Calculated properties

gaseous NbH2, name: niobium dihydride
functional: B2GP-PLYP-D3(BJ)//ωB97X-D3(BJ)
remark: not checked against measurements
adiabatic ionisation potential (AIP) for forming the rearranged cation: 7.03 eV
EA_v: 0.77 eV
adiabatic electron affinity (AEA): 0.86 eV
vertical photodetachment energy of the anion: 0.93 eV

adsorbed Ru(CH3C(CH)CHC(CH2)CH3) on Ru(0001)
functional: rev-vdW-DF2
minimum Ru-Ru bond length between adsorbate and surface: 2.30 Å
shortest C-Ru distance (adsorbate C, surface Ru): 2.05 Å
carbon–hydrogen bond length in the adsorbate: 1.15 Å
maximum C–C bond distance in the adsorbate: 1.51 Å
longest intra-adsorbate Ru-C bond length: 2.44 Å

(110)-oriented InP with a clean surface, etch step *In + *PH2 + HCl(g) → *In-Cl + PH3(g) (HCl turning PH2 into PH3; once the site has reacted with 2 HCl), 1.47 nm² surface cell
functional: r2SCAN+rVV10
remark: the reference surface relaxed to a lower form
r(In-Cl) at the TS, bond formed: 2.84 Å
r(P-H) at the TS, bond formed: 1.80 Å
chlorine-hydrogen distance in the transition-state geometry, for the bond that breaks: 1.50 Å
P–In distance at the saddle point, shorter of two bonds broken by the reaction: 2.54 Å
P-In interatomic distance at the saddle point, longer of two bonds the reaction breaks: 4.21 Å
lower bound on the imaginary-mode wavenumber of the transition state: 246 1/cm

the aqueous equilibrium [AsO2(OH)2]⁻ ⇌ [AsO3(OH)]²⁻ + H⁺
functional: PBE0-D3(BJ)/SMD//B3LYP-D4 with no outer waters and a literature proton hydration energy
remark: the same calculation in ωB97M-V/SMD missed its lab check; the method's mean absolute error on like measurements is 4.1 log units
acid dissociation exponent at 25 °C: 14.9